DFT (PBEsol) run on Al5GaP6 [#8] finished: theoretical smallest valence-to-conduction band gap at the same k-point = 1.825 eV
DFT (PBE) run on ordered Sc0.5Ga0.5N [#166], -1.5% uniaxial strain along [0001] finished: average electron effective mass = 0.51 m₀
DFT (PBEsol) run on InGaAl2P4 [R3m], -2% biaxial strain in the (0001) plane finished: V/N = 20.9 Å3/atom
vdW-DF run on AuCuIn2O4 [#12], -1.6% uniaxial strain along [100] (remark: doubtful) finished: hole effective mass m_h* harmonically averaged over directions = 1.214 m₀
r²SCAN0 run on rutile O2Ti [#136], -1.2% biaxial strain in the (100) plane finished: theoretical bandgap energy = 4.45 eV [experimental value: unstrained O2Ti (rutile, P42/mnm): band gap 3.03 eV (bulk)]
r2SCAN meta-GGA run on I2Te2Zr, isolated sheet finished: VBM depth below vacuum = 5.59 eV
PET-OMat-S (machine-learned potential) run on HfN5Nb2Ta2 [#166] finished: minimum optical phonon frequency ω_min at the Γ point (imaginary modes negative) = 69.66 cm^-1
DFT-LDA run on ordered Ge0.75Si0.25 [#115], -1% biaxial strain in the (100) plane finished: V/N = 20.9 Å3/atom
r2SCAN meta-GGA run on ordered InP0.6As0.4 [#8], -1% uniaxial strain along [001] finished: d_max from As to its first coordination shell = 2.631 Å, strain averaged over the two transverse directions = 0.231 %
DFT (PBEsol) run on CuRuTi2 [#99] finished: basal-plane ρλ = 10.49 10⁻¹⁶ Ω m², ρλ product along [001] = 8.650 10⁻¹⁶ Ω m²
DFT (PBEsol) run on Nb2O6Pb [#146] finished: hole effective mass m_h* harmonically averaged over directions = 2.102 m₀
DFT (PBEsol) run on InO6ScZn3 [#160] finished: formation energy from the elements = -1.94 eV atom⁻¹